| formula | space group | system | method | density of states N(E) averaged over approximately EF ± 0.4 eV [states/eV per atom] |
|---|---|---|---|---|
| orthorhombic MoV | Pmmn | Ta substitutional on vanadium (Ta_V) (next to 8 Mo and 6 V), 25% Ta doping | LDA (VWN) | 0.840 |